First-principles data

Compound & Symmetry & Case & Functional & Remark & Result \\
\hline
F-substituted monolayer MoS2 (2.9 F per nm² on S sites) & - & recoil ejection of MoF from the surface, outward-normal kick to the whole MoF group incl. shared ligands, 3 Mo-S, 2 Mo-F and 1 F-Mo bonds to the surface, Mo 1.51 Å below the highest atom, 1.40 nm² cell, 0 K & RPBE on r²SCAN geometries & not checked against measurements & frozen-atom removal energy (to take neutral MoF far away with every atom frozen) 7.19 eV \\
amorphous 3:1:1 indium-gallium-zinc oxide & - & In atom (bonded to 5 O; to 6 O without the defect; 3.31 Å from the defect) at an O vacancy holding two H (charge +2; as one H on metal and a hydroxyl; the missing O was bonded to 4 In; nearest metals In at 2.1 Å, In at 2.5 Å, In at 2.6 Å, In at 3.1 Å and In at 3.7 Å) & r2SCAN & such values missed their lab check, which had only other elements; a learned potential made the glass & quadrupole coupling C_Q of ¹¹⁵In 210 MHz; field-gradient asymmetry η 0.67 \\
hexagonal La2O3 & P-3m1 & C on O's site, net spin 1 μB at charge +5 and 0 μB at charge +4, in a metastable form at charge +5 & HISS & it has rearranged away from the named sites; one charge is never the lowest (negative U); an unsure charge correction; the host itself traps this carrier about as well; this method missed its lab check & transition level above valence band (+5/+4) 1.03 eV; transition level below conduction band (+5/+4) 4.86 eV \\
AlN & - & V(Al)-Ge(Al) complex, charge -1, spin 1/2, about Cs symmetry, nucleus: N with 3 Al at 1.79 to 1.80 Å, 3.4 Å from the atom with the most spin, mean of 2 alike & r²SCAN on HSE06 geometries & the sign means little, as η is near 1 & quadrupole coupling eQVzz/h of ¹⁴N -0.34 MHz \\
Y,Ta-codoped polar orthorhombic HfO2 (Pca2₁) with 6.25% Y and 6.25% Ta on the cation sites & - & biaxially strained (-2%) (001) film, single Hf28Y2Ta2O64 SQS, coherent polarization reversal, O-crossing path through Pbcm (cation planes traversed) & LDA & the same calculation in r2SCAN+rVV10 missed its lab check; real films switch at far lower fields & intrinsic coercive field from the path's steepest slope (forward) 22.4 MV/cm; intrinsic coercive field from the path's steepest slope (backward) 24.2 MV/cm \\
a Si dangling bond (backed by two O and one Si) near the interface of SiO2 on Si(111) & - & 1.4 Å into the amorphous SiO2 from interface 1, total charge 0, reaction: Si-H + H2O → Si-OH + H2 & HISS & one path at one site in one model; not checked against measurements & energy of the initial state relative to the neutral passivated site alone and H2O in the gas 0.01 eV; energy of the transition state relative to the neutral passivated site alone and H2O in the gas 1.78 eV; energy of the final state relative to the neutral passivated site alone and H2O in the gas -0.52 eV \\
reaction MoH2Cp2* → MoH2(Cp)* + (Cp)* on Mo(110) & - & - & harmonic transition-state theory on RPBE//rev-vdW-DF2 & an adsorbate's ring lies on the surface, and has nearly left its metal; it probably has a faster way to split & log10 of the forward rate constant in s⁻¹ (200 °C) 11.3; log10 of the forward rate constant in s⁻¹ (300 °C) 11.7; log10 of the forward rate constant in s⁻¹ (400 °C) 12.0 \\
originally adsorbate-free Si(111) in the (2×2) adatom/rest-atom reconstruction, with 5.2 Cl nm⁻² added by adsorption & - & removal of one surface atom as SiCl(g), lateral cell area of 1.53 nm² & rev-vdW-DF2//r²SCAN+rVV10 & not checked against measurements; a rebuilt layer, which a real surface needn't reach; an upper bound & removal energy (at the easiest site found, with any ligands taken from the surface) 3.70 eV \\
amorphous 1:4:1 indium-gallium-zinc oxide & - & Ga atom (neighbours O at 1.79, 1.80, 1.89 and 1.91 Å; nearest metal In at 2.80 Å; 2.71 Å from the defect) at an O vacancy (charge +2; the missing O was bonded to 3 Ga; nearest metals Ga at 2.4 Å, Ga at 2.7 Å, Ga at 2.9 Å, Ga at 3.3 Å and Ga at 3.5 Å) & r²SCAN ΔSCF & not checked against measurements; a learned potential made the glass; without the cell's charged background, about 0.2 eV higher per unit of positive charge & core-level Ga 2p binding-energy shift (relative to its element's mean in the defect-free film) 0.41 eV \\
rhombohedral Bi2Se3 & - & Mg(i) center & DD-RSH-CAM & a further charge may be stable; a lower state may be missing; this method missed its lab check & highest stable charge 2 e; lowest stable charge 0.00 e \\
SiHCl3 adsorbed on Si-terminated tetragonal MoSi2(112) precovered with 4.0 N(CH3)2 per nm² & - & 1.24 nm² cell & rev-vdW-DF2 & - & net Bader charge on the adsorbate -0.01 e; work function change on adsorption 0.11 eV; highest harmonic wavenumber of the adsorbate 2236 cm-1 \\
bare Ta(110) surface & - & C atom (in C2H5N; bonded to 3 H and N) of reacted SiMe2(NMe2)2 (split into C4H12NSi (on Ta), C2H5N (on Ta) and H (on Ta)), surface concentration Γ = 0.81 nm⁻² & RPBE ΔSCF on r²SCAN+rVV10 geometries & its lab check passed, but had no case like this; other products may be lower & core-level C 1s binding energy (from the Fermi level, calibrated to one measured line) 285.56 eV \\
gas-phase oxidative addition RhCp + H2S → RhHCp(SH) & - & - & ωB97X-D3(BJ) & - & Hirshfeld charge on the Rh in the product 0.25 e \\
vapor-phase oxidative addition (OA) step RuCl2(CO)2 + N2H4 → Ru(NH2)2Cl2(CO)2 & - & - & ωB97X-D3(BJ) & - & reaction entropy at 298 K and 1 bar -172.0 J/(mol K); zero-point contribution to the reaction enthalpy 1.3 kJ/mol \\
amorphous 1:2:1 indium-gallium-zinc oxide & - & O atom (bonded to 1 In, 1 Ga and 1 Zn; 2.87 Å from the defect) at interstitial H (charge -1; as H on metal; nearest metals Zn at 1.7 Å, Ga at 1.9 Å, Zn at 2.4 Å, Ga at 2.5 Å and In at 3.4 Å) & r2SCAN & such values missed their lab check; a learned potential made the glass; usually not the lowest form at this charge & quadrupole coupling C_Q of ¹⁷O 3.89 MHz; field-gradient asymmetry η 0.89 \\
short-circuited RuO2(100)/Pca2_1-Hf0.5Zr0.5O2(001)/RuO2(100) heterostructure with each electrode terminated by its O plane & - & 8 cation planes thick, ordered alloy, rutile RuO2 strained to fit the film, abrupt single-domain model, polarization counted from cubic fluorite, with 1 O removed for each outermost cation at its top interface, polarized away from the top interface, planes counted from the interface that the polarization points away from & r²SCAN+rVV10 & not checked against measurements; an electrode reconstructed & out-of-plane polar cation-anion offset in cation plane 2 0.29 Å; out-of-plane polar cation-anion offset in cation plane 3 0.27 Å; out-of-plane polar cation-anion offset in cation plane 4 0.27 Å; out-of-plane polar cation-anion offset in cation plane 5 0.27 Å; out-of-plane polar cation-anion offset in cation plane 6 0.27 Å; out-of-plane polar cation-anion offset in cation plane 7 0.26 Å \\